Computed values

[r2SCAN] FeCo₃PtNi₃ (No. 25), Ir-on-Co substitution (Ir_Co) (site 2 of 2), 16.7% Ir doping: density of states within about 0.4 eV of the Fermi level = 0.925 states/eV per atom, spin polarisation near the Fermi level = -62.87 %, net spin moment of the cell = 20.84 μB, largest spin moment on one atom = 3.040 μB
[PW91] RuCu₂Al₆ (No. 164), neutral Al-on-Ru antisite defect (Al_Ru), 36-atom host supercell: density of states within about 0.4 eV of the Fermi level = 0.343 states/eV per atom